When the reaction [C2H3O2]* + Ru(chd)(CO)3 → [C2H3O2]Ru(chd)(CO)2* + CO (Ru(chd)(CO)3 = tricarbonyl(1,3-cyclohexadiene)ruthenium) at a full inhibitor layer of acetic acid (bound by AcOH + OH* → C2H3O2* + H2O; 3.4 per nm²), less one molecule per cell, on amorphous SiO2 with 4.1×10¹⁴ OH/cm² (1.45 nm² surface unit cell, gas-phase pressure of 10 Pa) is calculated with transition-state theory on HSE06-D3(BJ)//r2SCAN+rVV10 (remark: not checked against measurements; from a constrained structure, not a true saddle; one patch of a glass that a learned potential made; the slab has a lower form; with estimated vibrations), the common logarithm of the net per-site reaction rate in s⁻¹ at 150 °C, competition from other reactions ignored is -14.2, the common logarithm of the net per-site reaction rate in s⁻¹ at 250 °C, competition from other reactions ignored is -11.5 and the common logarithm of the net per-site reaction rate in s⁻¹ at 350 °C, competition from other reactions ignored is -9.6.